Computed values

| Compound | Space group | System | Theory | Result |
|---|---|---|---|---|
| Mn11ZrB | P1 | - | r²SCAN | 4d orbital population per Zr atom (occupied states) 3.2; E_F-referenced center of mass of the occupied Zr 4d partial DOS -1.99 eV; 3d orbital population per Mn atom (occupied states) 5.6; E_F-referenced center of mass of the occupied Mn 3d partial DOS -3.20 eV; 2p orbital population per B atom (occupied states) 3.0; E_F-referenced center of mass of the occupied B 2p partial DOS -3.46 eV |
| NiCoFe6 | R-3m | - | r²SCAN | average volume of iron atoms by Bader partitioning 11.3 Å³; average volume of cobalt atoms by Bader partitioning 11.9 Å³; average volume of nickel atoms by Bader partitioning 12.3 Å³ |
| Cu2AgLiBr4 | I-42m | - | r2SCAN+rVV10 | Br quadrupolar coupling constant C_Q (absolute value) 67.8 MHz; highest Br NQR frequency 35.7 MHz |
| Ir2NiMn | I4/mmm | - | r²SCAN | Mn-3d N(E_F) per eV per Mn atom 0.42; Ni-3d N(E_F) per eV per Ni atom 0.75; Ir-5d N(E_F) per eV per Ir atom 0.77 |
| In3Au2RhY3 | P-62m | - | r²SCAN | EFG V_zz (Y) -2.07 ×10²¹ V/m²; Y-site field-gradient asymmetry parameter 0.30; EFG V_zz (Rh) 6.20 ×10²¹ V/m²; Rh-site field-gradient asymmetry parameter 0.00; EFG V_zz (In) 1.71 ×10²¹ V/m²; In-site field-gradient asymmetry parameter 0.24 |
| Rb3Ba2NpO6 | C2/m | - | r²SCAN | K/μ 2.06; speed of longitudinal sound waves 4.00 km/s; transverse sound velocity 2.17 km/s; average sound speed v_avg 2.42 km/s; Debye characteristic temperature 264 K; minimum lattice contribution to the thermal conductivity 0.62 W m⁻¹ K⁻¹ |
| V2NpK3Se6 | C2/m | - | HSE | computed minimum direct energy gap 0.26 eV |
| GaInCu2Te4 | I-4 | - | r2SCAN+rVV10 | bulk modulus 55 GPa |
| Sc2WCo5B2 | P4/mbm | - | r²SCAN | 3d orbital population per Sc atom (occupied states) 1.9; E_F-referenced center of mass of the occupied Sc 3d partial DOS -2.52 eV; 5d orbital population per W atom (occupied states) 5.0; E_F-referenced center of mass of the occupied W 5d partial DOS -3.02 eV; 3d orbital population per Co atom (occupied states) 7.8; E_F-referenced center of mass of the occupied Co 3d partial DOS -2.31 eV |
| Ta4NiTe4 | Pbam | - | r2SCAN+rVV10 | magnetization M 0.05 μB per atom |
| VCrMg14O16 | P4/mmm | - | r2SCAN+U | effective electron mass in the c direction 0.87 mₑ |
| SrLa5 | P4/mmm | - | r²SCAN | bulk modulus 20 GPa |
| TaAgBaS4 | P2_1/m | - | r2SCAN+rVV10 | average volume per atom 25.6 Å3/atom |
| Na2BiCrSe4 | P2/m | - | r²SCAN | NN Cr–Se separation 2.62 angstrom; NN Bi–Se separation 2.90 angstrom; NN Na–Se separation 2.90 angstrom |
| L21 SnNi2Sc | - | - | r²SCAN | Sc-3d N(E_F) per eV per Sc atom 0.48; Ni-3d N(E_F) per eV per Ni atom 0.62; Sn-5s N(E_F) per eV per Sn atom 0.028; Sn-5p N(E_F) per eV per Sn atom 0.37 |
| MgBaF6 | C2/m | - | r²SCAN | modulus of rigidity 20.0 GPa; elastic modulus (E) 53.5 GPa; ν 0.34; theoretical density 3.92 g/cm³; hydrostatic bulk modulus 54.0 GPa; universal anisotropy index A^U 3.8 |
| Mo2FeLiO8 | P-1 | - | r2SCAN+U | K/μ 1.98; speed of longitudinal sound waves 4.74 km/s; transverse sound velocity 2.60 km/s; average sound speed v_avg 2.90 km/s; Debye characteristic temperature 364 K; minimum lattice contribution to the thermal conductivity 0.98 W m⁻¹ K⁻¹ |
| PdTaSe5 | Cmcm | - | r2SCAN+rVV10 | imaginary part of the interband dielectric function at 0.5 eV 26; imaginary part of the interband dielectric function at 0.75 eV 29; imaginary part of the interband dielectric function at 1 eV 23; imaginary part of the interband dielectric function at 1.25 eV 17; imaginary part of the interband dielectric function at 1.5 eV 15; imaginary part of the interband dielectric function at 2 eV 12 |
| GaPt4Ni | Cmmm | - | r²SCAN | elastic constant C44 95.1 GPa; elastic constant C55 127 GPa; elastic constant C66 71.7 GPa |
| CrAlIn2Se6 | C2/c | - | r2SCAN shifted to the HSE06 gap | refractive index at 589 nm normal to the bc plane 3.18; refractive index n in the crystallographic c direction at λ = 589 nm 3.41; n (E ∥ b, λ = 589 nm) 3.65 |
| Co3O2F4 | P-1 | - | r2SCAN+U | Weiss constant θ -682 K |
| C12H8FeN4S2 | C2/c | - | HSE | computed E_g 2.45 eV |
| BiScCa | I4/mmm | - | r2SCAN+rVV10 | normalized volume derivative of the magnetic moment, (V/M)(dM/dV) 0.23; hydrostatic bulk modulus 48.8 GPa |
| MoHfGaO6 | P4_2nm | - | r2SCAN+U | bulk modulus 230 GPa |
| TcNaKBr6 | P-31c | - | HSE | computed minimum direct energy gap 2.92 eV |
| Al2AgLiTe4 | I-4 | - | r2SCAN+rVV10 | K/μ 2.53; speed of longitudinal sound waves 3.59 km/s; transverse sound velocity 1.83 km/s; average sound speed v_avg 2.05 km/s; Debye characteristic temperature 196 K; minimum lattice contribution to the thermal conductivity 0.42 W m⁻¹ K⁻¹ |
| La5AuGa4 | P4/mmm | - | r²SCAN | E_f -0.66 eV atom⁻¹ |
| SnHfIr2 | P6_3/mmc | 193Ir Mössbauer spectrum | r²SCAN | Ir isomer shift relative to Ir metal 0.13 mm/s |
| ordered YIn0.25Al0.75 | P4/mmm | - | r²SCAN | average volume of yttrium atoms by Bader partitioning 18.0 Å³; average volume of indium atoms by Bader partitioning 33.0 Å³; average volume of aluminum atoms by Bader partitioning 29.5 Å³ |
| Co9MoV2 | R3m | - | r²SCAN | magnetization M 0.40 μB per atom |
| Sc2ZrCu9 | R-3m | - | r²SCAN | real dielectric function ε_1(633 nm) -7.6; ε_2 at 633 nm 15 |
| Fe2RbCsCl8 | C2/m | - | r2SCAN+U+rVV10 shifted to the HSE06 gap | long-wavelength refractive index 1.69; clamped-ion dielectric permittivity ε(∞) 2.86; index of refraction at 589 nm 1.74; long-wavelength refractive-index anisotropy 0.026; birefringence value (Δn) at λ = 589 nm 0.030; ν_d 17 |